HSE gives TlHPO3 [P21/c] a calculated Eg (direct) of 4.51 eV, a volumetric mass density of 4.83 g/cm³ and a decomposition energy ΔEd (compound minus competing phases) of 43 meV per atom. r2SCAN+rVV10 gives SrAuGa [P213] a net magnetization of 0.0 μB/atom.